First-principles data

free-standing (100) slab of antipolar orthorhombic (Pbca) ZrO$_2$ with 6 cation layers, -1.5% biaxially strained bare slab, indexed to a 10.1 × 5.3 × 5.1 Å cell; HSE06 on r²SCAN+rVV10 geometries (remark: not checked against measurements; the k-mesh can miss a band edge); electron affinity E$_{vac}$ − E$_C$ (bulk E$_C$, avg. of both faces) 2.90 eV
a free-standing (011) film of 8 cation layers cut from monoclinic (P21/c) HfO2, with 4 H2O taken up on each face per 37 Å² cell; one-shot HSE06 on r²SCAN+rVV10 orbitals and geometries (remark: not checked against measurements; some molecules are loosely bound and turn easily; sensitive to the arrangement of H; the k-mesh can miss a band edge); electron affinity E$_{vac}$ − E$_C$ (bulk E$_C$, avg. of both faces) 0.21 eV
a free-standing (100) film of 2 cation layers cut from monoclinic (P21/c) Hf0.5Zr0.5O2, Hf and Zr in alternate planes, bare; one-shot HSE06 on r²SCAN+rVV10 orbitals and geometries (remark: not checked against measurements; the k-mesh can miss a band edge); electron affinity E$_{vac}$ − E$_C$ (bulk E$_C$, avg. of both faces) 2.86 eV